DFT results

MoReS4 in P-3m1
functional: PBE+D3(BJ)
density of states within about 0.4 eV of the Fermi energy: 0.465 states/eV per atom

delta-MoN in P63mc, +3.6% uniaxial strain along [0001]
functional: GGA-PBEsol
density of states within about 0.4 eV of the Fermi energy: 0.450 states/eV per atom
strain energy E_s: 24.61 meV atom⁻¹
longitudinal stress in uniaxial tension (+) or compression (−): 22.61 GPa

ordered Hf0.2Ti0.8Se2 in P-3m1, (0001) in-plane biaxial strain of +2.4%, no out-of-plane cell relaxation
functional: PW91
density of states within about 0.4 eV of the Fermi energy: 0.291 states/eV per atom

ordered Ta0.5Nb0.5N in P-6m2, P-6m2 ordered phase, 62% dissimilar pairs
functional: GGA-PBEsol
density of states within about 0.4 eV of the Fermi energy: 0.093 states/eV per atom
total energy with respect to the P-6m2 configuration with 25% unlike-atom pairs: 0.382 meV atom⁻¹

Ta2N2PCl in Pc
functional: GGA-PBE
density of states within about 0.4 eV of the Fermi energy: 0.275 states/eV per atom

ordered Sn0.4375Ge0.1875Si0.375 in Pm, (010) in-plane biaxial strain of +1.5%
functional: r²SCAN
density of states within about 0.4 eV of the Fermi energy: 0.143 states/eV per atom
strain energy E_s: 4.555 meV atom⁻¹
average in-plane normal stress (+ tensile, − compressive): 1.854 GPa

FeSb2 (iron diantimonide) in Pa-3
functional: r²SCAN
density of states within about 0.4 eV of the Fermi energy: 0.720 states/eV per atom
spin polarization around the Fermi energy: -55.07 %
maximum site-projected spin moment: 2.042 μB

ordered CuS0.5Se0.5 in P3m1, (100) in-plane biaxial strain of -2%
functional: PBE+D3(BJ)
density of states within about 0.4 eV of the Fermi energy: 0.343 states/eV per atom

Al3Ga3N5P in P3m1, under uniaxial strain of +1% in the [1-100] direction
functional: GGA-PBE
density of states within about 0.4 eV of the Fermi energy: 0.051 states/eV per atom
strain energy E_s: 0.861 meV atom⁻¹
longitudinal stress in uniaxial tension (+) or compression (−): 2.278 GPa

Ti4W3IrSi8 in Pm, +1% uniaxial strain along [010]
functional: r²SCAN
density of states within about 0.4 eV of the Fermi energy: 0.587 states/eV per atom
strain energy E_s: 0.566 meV atom⁻¹
longitudinal stress in uniaxial tension (+) or compression (−): 0.802 GPa

NiPtTi2Si2 in Pmn21, (010) in-plane biaxial strain of +1.5%
functional: GGA-PBEsol
density of states within about 0.4 eV of the Fermi energy: 0.504 states/eV per atom
strain energy E_s: 6.697 meV atom⁻¹
average in-plane normal stress (+ tensile, − compressive): 5.228 GPa

Pt4Se7Te in Cm, -0.8% biaxial strain in the (001) plane
functional: r²SCAN+D3(BJ)
density of states within about 0.4 eV of the Fermi energy: 0.254 states/eV per atom
strain energy E_s: 0.954 meV atom⁻¹
average in-plane normal stress (+ tensile, − compressive): -0.818 GPa

In7Cu3Ni4 in P3m1
functional: LDA
remark: doubtful
density of states within about 0.4 eV of the Fermi energy: 0.757 states/eV per atom

TaW3S6Se2 in Imm2
functional: PBE+D3(BJ)
remark: doubtful
density of states within about 0.4 eV of the Fermi energy: 0.231 states/eV per atom

Hf5P5O2 in C2/m
functional: r²SCAN
density of states within about 0.4 eV of the Fermi energy: 0.170 states/eV per atom

La5Sb3 in P63/mcm
functional: RPBE
density of states within about 0.4 eV of the Fermi energy: 1.073 states/eV per atom

ZnCoO2 in P3m1, without spin polarization
functional: GGA-PBEsol
density of states within about 0.4 eV of the Fermi energy: 0.845 states/eV per atom
total energy with respect to the ferromagnetically initialised solution: 506.0 meV per Co atom

Ta5N6 in P63/mcm
functional: RPBE
remark: doubtful
density of states within about 0.4 eV of the Fermi energy: 0.276 states/eV per atom

Rh2Ni3Al10 in P4/mmm, +3% biaxial strain in the (001) plane
functional: GGA-PBEsol
density of states within about 0.4 eV of the Fermi energy: 0.406 states/eV per atom
strain energy E_s: 19.48 meV atom⁻¹
average in-plane normal stress (+ tensile, − compressive): 6.523 GPa

In4Al2N3Sb3 in Cm
functional: SCAN
density of states within about 0.4 eV of the Fermi energy: 0.193 states/eV per atom

GaSb11 in Cm
functional: LDA
remark: doubtful
density of states within about 0.4 eV of the Fermi energy: 0.328 states/eV per atom

Ta2WMoS8 in Cm, +0.8% biaxial strain in the (001) plane
functional: rev-vdW-DF2
density of states within about 0.4 eV of the Fermi energy: 0.393 states/eV per atom

NbWCr2N2 in P4/nmm, +0.75% biaxial strain in the (100) plane
functional: GGA-PBEsol
density of states within about 0.4 eV of the Fermi energy: 0.435 states/eV per atom
strain energy E_s: 2.139 meV atom⁻¹
average in-plane normal stress (+ tensile, − compressive): 4.031 GPa

NbFeS4 in Pm
functional: MS2
density of states within about 0.4 eV of the Fermi energy: 0.474 states/eV per atom